Computed values

With DFT (PBE), we obtain for a neutral native B interstitial (B$_{i}$) in Ga$_2$BAs$_3$ in Cm (30 atoms per supercell) a largest shift of a host atom of 0.779 Å.
With DFT (PBE), we obtain for a neutral native K interstitial (K$_{i}$) in K$_4$I$_3$Cl in Pm$\bar{3}$m (32 atoms per supercell) a largest shift of a host atom of 1.107 Å.
With DFT (PBE), we obtain for the neutral H interstitial (H$_{i}$) in MgZnF$_4$ in Cmmm (biaxially strained by -2% in the (001) plane (tetragonal {001}), cell of 24 atoms) a largest shift of a host atom of 0.268 Å.
Calculations on the neutral Cu interstitial (Cu$_{i}$) in SnGe$_5$N$_8$ in Pm (28 atoms per supercell) with r2SCAN meta-GGA yield a largest shift of a host atom of 0.647 Å.
With DFT (PBEsol), we obtain for the neutral B interstitial (B$_{i}$) in WMoN$_2$ in P6$_3$/mmc (32 atoms per supercell) a largest shift of a host atom of 0.590 Å.
With DFT-LDA, we obtain for the neutral O interstitial (O$_{i}$) in In$_2$Al$_2$PAs$_3$ in R3m (32 atoms per supercell) a largest shift of a host atom of 0.431 Å.
Calculations on a neutral native H interstitial (H$_{i}$) in MgC$_4$H$_4$O$_4$ in C2 (26 atoms per supercell) with DFT (PBEsol) yield a largest shift of a host atom of 0.541 Å.
With DFT (PBEsol), we obtain for the neutral Ar interstitial (Ar$_{i}$) in Ba$_2$FeNbO$_6$ in P4/mmm (30 atoms per supercell) (remark: not the ground state) a largest shift of a host atom of 0.756 Å.
With DFT (PBE), we obtain for a neutral native C interstitial (C$_{i}$) in C in Fd$\bar{3}$m (32 atoms per supercell) a largest shift of a host atom of 0.629 Å.
With DFT (PBE), we obtain for the neutral H interstitial (H$_{i}$) in InGaPAs in R3m (biaxial ε$_∥$ = -0.75%, (0001) plane in the ordered lattice's basis, cell size 28 atoms) a largest shift of a host atom of 0.499 Å.
With DFT (PBEsol), we obtain for a neutral H interstitial in Pb2SSe in R-3m (under +1.5% of biaxial strain in the (0001) plane ({111} on the underlying cubic axes), 28-atom cell) a largest shift of a host atom of 0.255 Å.
With DFT (PBE), we obtain for a neutral native C interstitial (C$_{i}$) in ZrTa$_2$C$_3$ in Pmmn (24 atoms per supercell) a largest shift of a host atom of 0.356 Å.
Calculations on the neutral B interstitial (B$_{i}$) in LiPt$_6$Pd in P4/mmm (32 atoms per supercell) with DFT (PBE) yield a largest shift of a host atom of 0.135 Å.
Calculations on a neutral N interstitial in pilsenite (Bi4Te3) in R-3m (28-atom cell) with PBE+D3(BJ) yield a largest shift of a host atom of 0.632 Å.
Calculations on the neutral H interstitial (H$_{i}$) in SnGe$_3$ in P3m1 (32 atoms per supercell) with DFT (PBE) yield a largest shift of a host atom of 0.469 Å.
With DFT (PBE), we obtain for a neutral vacant O site (VO) (4-fold site) in M'-type YTaO$_4$ (24 atoms per supercell) a largest shift of a host atom of 0.098 Å.
Calculations on a neutral F interstitial in hexagonal WSi2 in P6222 (27-atom cell) with r2SCAN meta-GGA yield a largest shift of a host atom of 0.490 Å.
Calculations on a neutral native F interstitial (F$_{i}$) in tetragonal MgF$_2$ (-2.4% biaxial strain in the (001) plane, 24-atom supercell) with DFT (PBEsol) yield a largest shift of a host atom of 0.908 Å.
With DFT-LDA, we obtain for a neutral Li interstitial in Si2CGe in R3m (32-atom cell) a largest shift of a host atom of 0.096 Å.
Calculations on a neutral vacant Te site (VTe) (next to 3 Mo) in MoTaTe$_4$ in P$\bar{6}$m2 (24 atoms per supercell) with rev-vdW-DF2 (remark: doubtful: the cells may differ in a second way, such as a distortion that only some of them made, so their differences needn't come from the stated change) yield a largest shift of a host atom of 0.126 Å.
Calculations on a neutral Cu interstitial in Sr2CaF6 in P-3m1 (36-atom cell) with DFT-LDA yield a largest shift of a host atom of 0.065 Å.
Calculations on the neutral Li interstitial (Li$_{i}$) in WTaS$_2$Se$_2$ in P$\bar{6}$m2 (24 atoms per supercell) with PBE+D3(BJ) yield a largest shift of a host atom of 0.082 Å.
Calculations on the neutral He interstitial (He$_{i}$) in TiNbAlC in P$\bar{6}$m2 (32 atoms per supercell) with r2SCAN meta-GGA yield a largest shift of a host atom of 0.219 Å.
Calculations on a neutral native S interstitial (S$_{i}$) in HfZr$_2$S$_6$ in P$\bar{3}$m1 (36 atoms per supercell) with DFT (PBEsol) yield a largest shift of a host atom of 1.470 Å.
With DFT (PBEsol), we obtain for a neutral vacant O site (VO) (3-fold site) in Li$_2$Si$_2$O$_5$ in Ccc2 (36 atoms per supercell) a largest shift of a host atom of 0.376 Å.
With DFT (PBE), we obtain for a neutral F interstitial in beta-InCl in Cmcm (24-atom cell) a largest shift of a host atom of 0.470 Å.
With DFT (PBE), we obtain for the neutral N interstitial (N$_{i}$) in hcp Al (-2.4% biaxial strain in the (0001) plane, 36-atom supercell) a largest shift of a host atom of 0.180 Å.
With DFT (PBEsol), we obtain for the neutral Li interstitial (Li$_{i}$) in α-PbO2-type TiO$_2$ (24 atoms per supercell) a largest shift of a host atom of 0.179 Å.
With DFT (PBEsol), we obtain for a neutral native Si interstitial (Si$_{i}$) in Y$_2$Sc$_2$Si$_3$ in P$\bar{6}$m2 (28 atoms per supercell) a largest shift of a host atom of 1.475 Å.
With rVV10, we obtain for the neutral O interstitial (O$_{i}$) in ScGe$_2$SbTe$_5$ in P3m1 (36 atoms per supercell) a largest shift of a host atom of 0.602 Å.
With DFT (PBE), we obtain for the neutral F interstitial (F$_{i}$) in Ga$_3$AlP$_4$ in P$\bar{4}$m2 (32 atoms per supercell) a largest shift of a host atom of 0.267 Å.
Calculations on a neutral O vacancy (site 1 of 3) in In2Si2O7 in C2/m (33-atom cell) with DFT (PBEsol) yield a largest shift of a host atom of 0.739 Å.